Computed values

Y3ScAl4O12 (Pm); HSE06; Sc–neighbour distance averaged over the 8 closest atoms: 2.306 angstrom; Y–neighbour distance averaged over the 8 closest atoms: 2.382 angstrom
YScTe₄ (C2/c); r2SCAN; Sc–neighbour distance averaged over the 8 closest atoms: 3.139 angstrom; Y–neighbour distance averaged over the 8 closest atoms: 3.180 angstrom
Zr₃ScFeCo₃ (C2/c); r2SCAN; Sc–neighbour distance averaged over the 8 closest atoms: 2.768 angstrom; Zr–neighbour distance averaged over the 8 closest atoms: 2.756 angstrom